Hf substituting for Ta (site 1 of 3) in Ta2S3 (P6322) (1 in 24) was studied in GGA-PBEsol, where its density of states within about 0.4 eV of the Fermi energy equals 0.437 states/eV per atom.
Within GAM, the V_Sc^0 defect (next to 4 In and 8 Sc) in intermetallic Sc6ZnIn (P4/mmm) (32-atom cell) is found to have a density of states within about 0.4 eV of the Fermi energy of 1.393 states/eV per atom.
Within r²SCAN, Ag substituting for Ru (site 3 of 4) in Ru7Rh2Pt (P-6m2) (14.3% Ag) is found to have a density of states within about 0.4 eV of the Fermi energy of 0.987 states/eV per atom.
Within HSE, the Sn_Au^0 defect in intermetallic Ni5AuSn2 (Ama2) (48-atom cell) is found to have a density of states within about 0.4 eV of the Fermi energy of 0.395 states/eV per atom.